First-principles data

Q: What does rev-vdW-DF2 give for RhI3* dissociation to RhI2* + I* on Si-terminated RhSi(011), a MnP-type structure indexed with b < a < c?
A: The breaking Rh-I bond distance at the TS is 3.03 angstrom, the ν‡ (magnitude of the imaginary frequency, fixed slab) is 17 1/cm, the transition-state net Bader charge of the adsorbate is -1.11 e and the ZPE(TS) − ZPE(reactant state) is -0.01 eV.

Q: What does DFT (PBEsol) give for Ga,Sc-codoped m-Hf0.5Zr0.5O2 (P21/c), 3.12% Ga and 3.12% Sc per cation site, compensating V_O on 1.56% of O sites (cell and ions relaxed to zero stress, single Hf15Zr15GaScO63 SQS cell) (remark: not checked against measurements)?
A: The shortest cell edge in the pseudocubic setting is 5.116 angstrom, the middle pseudocubic lattice parameter is 5.179 angstrom and the longest pseudocubic lattice parameter is 5.274 angstrom.

Task: estimate the DFT (r2SCAN) result for a nitrogen-on-gallium antisite (N_Ga) in wurtzite gallium nitride (P6_3mc) (charge +2, Cs symmetry, local vibrational mode: the 3rd highest of 7).
Answer: wave number within the harmonic approximation 863 1/cm and localised-mode wavenumber in the harmonic approximation for ¹⁵N rather than ¹⁴N on the defect's N site 859 1/cm

Task: estimate the LAK + Landauer transport result for interstitial O at the (113) twin boundary in C54 TiSi2 (2.79 solute atoms per nm², with a the shortest axis and c the longest) (remark: the same calculation in r2SCAN missed its lab check on pure metals' clean boundaries; may not be converged).
Answer: increase in resistance-area product over the clean boundary 0.55 fΩ m², Sharvin-corrected specific resistance 2.21 fΩ m², mean reflection coefficient for electrons 57.1 % and G/A (Landauer) 0.2587 ×10¹⁵ S/m²

Q: What does r2SCAN+rVV10 with PBEsol's Born charges and ε∞ give for a (001) superlattice of rutile TiO2 and SnO2 (3 and 3 cation planes in turn, stress-free, space group Amm2, the ideal rutile cell's axes a ≤ b, single domain at 0 K and fixed strain) (remark: this method missed its lab check; the cell is polar, so this may be a frozen ferroelectric's response; undoped rutile TiO2 comes out much too soft)?
A: The lowest principal static k-value is 24.7, the principal static dielectric constant ε2 (ε1 ≤ ε2 ≤ ε3) is 56.9 and the largest eigenvalue of the static dielectric tensor is 97.3.

Q: What does transition-state theory on r2SCAN+rVV10 give for the reaction [C2H5O]* + Ru(EtCp)2 → EtCp* + [C2H5O]Ru(EtCp) (Ru(EtCp)2 = bis(ethylcyclopentadienyl)ruthenium) at a full inhibitor layer of ethanol (bound by EtOH → C2H5O* + ½ H2; 5.4 per nm²) on bare cobalt(0001) (1.47 nm² supercell, gas pressure 10 Pa) (remark: not checked against measurements; a higher saddle may lie on the way; an inhibitor lifts off the surface, over an unknown barrier; an unconfirmed saddle; with estimated vibrations)?
A: The log10 of the forward prefactor in s⁻¹ at 250 °C, with the adsorbed state as the initial state is 13.1 and the decadic logarithm of the rate coefficient in s⁻¹ for reaction out of the adsorbed state at 250 °C is -19.6.

Task: estimate the scalar-relativistic r2SCAN result for a single gas-phase pair of neutral Si and Ru atoms (lowest-lying state found, unrestricted orbitals).
Answer: expectation value of S² at a separation of 1.8 Å 2.03 and expectation value of S² at a separation of 2 Å 2.08

Task: estimate the RPBE + transition-state theory with r2SCAN vibrations result for V_AlV_Y in Al2Y (Fd-3m) (remark: the same calculation in r2SCAN missed its lab check on diffusion in compounds).
Answer: log10 Dd (Dd in cm²/s, diffusivity of the defect itself, T = 300 °C) -9.1

Task: estimate the transition-state theory on rev-vdW-DF2//r2SCAN+rVV10 result for the reaction O-H* + Hf(MeCp)2Me2 → O-Hf(MeCp)2Me* + CH4 (Hf(MeCp)2Me2 = dimethylbis(methylcyclopentadienyl)hafnium) on β-Si3N4(0001) surface terminated with 6.0 OH nm⁻² and 6.0 NH nm⁻² (1.50 nm² supercell, gas pressure 10 Pa) (remark: this method missed its lab check on sticking probabilities; the slab has a lower form).
Answer: kB T² d ln k/dT for the reaction from the adsorbed state at 250 °C 0.35 eV, decadic logarithm of the rate coefficient in s⁻¹ for reaction out of the adsorbed state at 250 °C 9.0, lg(k_rev/s⁻¹), T = 250 °C -9.0 and log10 of the reactive uptake coefficient at 250 °C -3.8

Q: What does HISS give for O-vacancy defect near the interface of an amorphous SiO2 film on amorphous InGaZnO4 (model #2) (mixed Ga/In/Zn coordination (1/1/1), 4.4 Å inside a-InGaZnO4 from interface 2, EF at the top of the a-InGaZnO4 valence band, μ set by molecular O2) (remark: one site in one model; a nearby site is lower; a lower state of another sort isn't counted; not checked against measurements)?
A: The formation energy for a defect charge of +1 is 0.96 eV.

Q: What does DFT (r2SCAN) give for an In atom (with a share of the trapped electrons; neighbours O at 2.16, 2.22, 2.23 and 2.26 Å; nearest metal Zn at 2.95 Å; 2.74 Å from the defect) at interstitial H (charge -1; as a hydroxyl; nearest metals In at 2.6 Å, In at 2.7 Å, In at 2.9 Å, Ga at 3.1 Å and In at 3.3 Å) in amorphous InGaZnO4 of low density (5.53 g/cm³) (remark: not checked against measurements; a learned potential made the glass; metals trap two of the electrons, and in HSE06 such forms are almost never as stable as charge +1; without the cell's charged background, about 0.2 eV higher per unit of positive charge; with the core hole its sign may differ)?
A: The initial-state In 1s core-level binding energy shift relative to the In average in the defect-free film is 0.27 eV and the initial-state indium 1s core-electron binding energy minus that of the same atom without the defect is 0.09 eV.

Task: estimate the DFT (PBEsol) result for a SrTiO3/LaAlO3 superlattice (perovskite structure, (110) orientation) (3 and 1 cation planes in turn, stress-free, space group Pmma, pseudocubic axes a ≤ b) (remark: the same calculation in PBEsol on the r2SCAN+rVV10 structure missed its lab check; its symmetry isn't settled).
Answer: ε∞,aa 5.77, ε∞ along b 5.77 and ε^∞_cc 5.80

Q: What does PBE0-D3(BJ) give for the gas-phase reaction WFCl5 → WCl5 + F (remark: spin-orbit coupling is treated only roughly)?
A: The bond dissociation energy at 298 K (as an enthalpy) is 359.2 kJ/mol and the reaction entropy at 298 K and 1 bar is 147 J/(mol K).

Q: What does DFT (r2SCAN) give for a carbon–hydrogen defect pair (C_O–H_i) in monoclinic zirconia (net charge -1, at the O lattice position having 4 Zr atoms 2.15 to 2.27 Å away)?
A: The Q_Zr (Bader, single atom at r = 2.1 Å from the defect centre) is 2.53 e, the Zr Bader charge averaged over 2 atoms located 2.2 Å from the center of the defect is 2.56 e, the O Bader charge averaged over 3 atoms located 2.5 Å from the center of the defect is -1.32 e, the Q_O (Bader, single atom at r = 2.7 Å from the defect centre) is -1.36 e, the Q_Zr (Bader, single atom at r = 2.8 Å from the defect centre) is 2.58 e and the Q_O (Bader, single atom at r = 2.8 Å from the defect centre) is -1.30 e.

Task: estimate the r2SCAN+rVV10 result for isolated Re atom on substrate-free 1H-WS2 single layer with a through-thickness S divacancy, one S atom missing from each face at the same lateral site (remark: this method missed its lab check).
Answer: energy at the most stable site relative to bulk Re 3.63 eV, saddle-point energy for Re permeation through the sheet, relative to bulk Re 6.56 eV, most favourable site energy, adatom on the perfect sheet taken as zero -3.18 eV and saddle-point energy for permeation through the sheet, relative to an adatom on the pristine sheet -0.26 eV

Q: What does PBEsol on HSE06 geometries give for oxygen-site carbon (C_O) in α-alumina (R-3c) (charge +3, spin 1/2, about C1 symmetry, nucleus: O with 1 C at 1.43 Å and 3 Al at 1.95 to 2.07 Å, 1.43 Å from the atom with the most spin)?
A: The isotropic hyperfine parameter a for ¹⁷O is -2.96 MHz, the anisotropic ¹⁷O hyperfine coupling constant b (A∥ = a + 2b) is -12.7 MHz, the eQV_zz/h at the ¹⁷O nucleus is -7.22 MHz and the Voronoi atomic spin population ρ is 0.070 electrons.

Task: estimate the HSE06 ΔSCF on r2SCAN+rVV10 geometries result for an N atom (bonded to 2 C, and to Ga of the surface) of intact adsorbed pyridine on bare GaAs (110) substrate (at a coverage of 0.74/nm²) (remark: not checked against measurements; less sure, as electrons probably drifted into a level that the hole pulls down).
Answer: core-level N 1s binding-energy shift (relative to N bonded to 2 C in gaseous pyridine) 0.31 eV

Task: estimate the PBEsol + Boltzmann transport with a constant mean free path result for cubic Laves phase SrPd2 (Fd-3m) (r2SCAN structure) (remark: the same calculation in r2SCAN missed its lab check; the mean Hall coefficient's sign depends on the scattering that is assumed).
Answer: normal Hall coefficient at 295 K (low field, negative for n-type conduction) -4.83 ×10⁻¹⁰ m³/C

Q: What does DFT (r2SCAN) give for an arsenic–carbon defect pair (As_Si–C_i) in diamond cubic silicon (Fd-3m) (lowest formation energy configuration for each q)?
A: The (0/-1) defect level above the top of the valence band is 0.55 eV, the pressure coefficient of ε(0/-1) − EV is -12 meV/GPa and the d[EC − ε(0/-1)]/dP is -5 meV/GPa.

Task: estimate the HSE06-D3(BJ)//r2SCAN+rVV10 result for the etch step *Al + *NH2 + HF(g) + HF(g) → *Al-F + HF(g) + NH3(g) (HF turning NH2 into NH3, with a second HF as the proton's relay) on AlN(0001) surface with three quarters of its outermost Al atoms capped by NH2 and the remainder by NH3 (1.00 nm² surface cell) (remark: not checked against measurements; a higher saddle may lie on the way; the polar slab has an unscreened field; the saddle covers only a later part of the step).
Answer: reaction barrier relative to the initial structure of the pathway 1.77 eV and TS energy relative to isolated reactants 0.20 eV

Task: estimate the RPBE//rev-vdW-DF2 result for the reaction Al(N(CH3)2)2F* → Al(N(CH3)2)F* + N(CH3)2* on Al-terminated Al3Ti(110) (remark: this method puts whole depositions too far uphill).
Answer: ΔE_rxn (species adsorbed separately) 0.01 eV

Q: What does r2SCAN-D4//ωB97X-D3(BJ) give for an intermediate minimum on the potential energy surface for the gas-phase ligand exchange Al(CH3)2Cl + Al(C2H5)3 → Al(C2H5)(CH3)2 + Al(C2H5)2Cl (spin singlet, original and newly formed bonds coexisting) (remark: not checked against measurements)?
A: The H(298 K) − ΣH(free reactants, 298 K) is -104.8 kJ/mol.

Q: What does DFT (r2SCAN) give for a free-standing (111) slab, 0.74 nm thick, of NiAl (nickel monoaluminide) (Pm-3m) (9-atomic-layer slab with two Al-terminated surfaces)?
A: The density of states at the Fermi level is 0.574 states/(eV atom).

Q: What does ωB97M-V//ωB97X-D3(BJ) give for the gas-phase dissociation SnH2F⁺ → SnH2⁺ (as loosely held pieces) + F (remark: not checked against measurements)?
A: The reaction energy for dissociation at 0 K is 3.54 eV.

Task: estimate the B2GP-PLYP-D3(BJ)//ωB97X-D3(BJ) result for the gas-phase dissociative ionization e⁻ + W(CO)4(CNMe) → W(CO)4 + CNMe⁺ + 2 e⁻ (CNMe: methyl isocyanide) (remark: not checked against measurements).
Answer: 0 K thermochemical threshold energy 13.54 eV

Q: What does harmonic transition-state theory on RPBE//rev-vdW-DF2 give for the reaction H2O* + O* → 2 OH* on Mo(111)?
A: The lg(k_rev/s⁻¹) at 300 °C, site-normalised, unit coverages is 8.9.

Task: estimate the HSE06-D3(BJ)//r2SCAN+rVV10 with a ωB97M-V cluster correction result for the etch step (*Ge)SiI3 + HF(g) + H2O(g) → *GeH + H2O(g) + SiI3F(g) (HF breaking the last Si-Ge back bond, with H2O as the proton's relay) on hydrogen-terminated germanium (111) with one Ge-H bond per top-layer atom (1.25 nm² surface cell) (remark: not checked against measurements).
Answer: total adsorption energy of the two co-adsorbed reactants (negative for exothermic adsorption) -0.73 eV, relative energy of the separated products (separated reactants = 0) -0.38 eV, energy of the adsorbed products relative to the separated reactants -1.07 eV and energy change on desorption of both gaseous product molecules 0.69 eV

Task: estimate the RPBE + transition-state theory with r2SCAN vibrations result for V_HfV_Si in HfSi (hafnium monosilicide) (Pnma) (remark: the same calculation in r2SCAN missed its lab check on diffusion in compounds; a lower path may exist).
Answer: lg D of the migrating defect in the [001] direction (c axis), D in cm² s⁻¹, 300 °C -19.5

Q: What does LAK + Boltzmann transport with a constant relaxation time give for TaH2 (tantalum dihydride) (Fm-3m) (r²SCAN geometry) (remark: the same calculation in r2SCAN missed its lab check on Hall coefficients for a constant mean free path)?
A: The normal Hall coefficient at 295 K (low field, negative for n-type conduction) is -1.66 ×10⁻¹⁰ m³/C.

Task: estimate the r2SCAN+rVV10 result for Ta3 cluster adsorbed on clean TiC(100) (remark: this method missed its lab check; reactions weren't searched for, so a lower one may exist).
Answer: energy difference E(surface bonds broken) − E(lowest intact form) -0.31 eV

Task: estimate the r2SCAN+rVV10 result for Br-covered Cu(111) at a coverage of 4.6 Br atoms/nm², starting from the clean surface (0.66 nm² surface cell).
Answer: initial-state mean Bader charge of the surface copper atoms that go on to bond 1 added Br -0.03 e, avg. Bader partial charge, surface Cu carrying 1 added Br, after modification 0.12 e, initial mean bond distance to back-bonded Cu neighbors, intact bonds, for surface Cu that takes up 1 added Br 2.513 angstrom and average length of the unbroken Cu–Cu back bonds after surface modification, for surface Cu atoms with 1 added Br attached 2.519 angstrom

Q: What does ωB97M-V//ωB97X-D3(BJ) give for the gas-phase dissociative ionization e⁻ + YS → Y + S⁺ + 2 e⁻ (remark: not checked against measurements; an atom's spin-orbit lowering may be too small)?
A: The 0 K thermochemical threshold energy is 15.51 eV.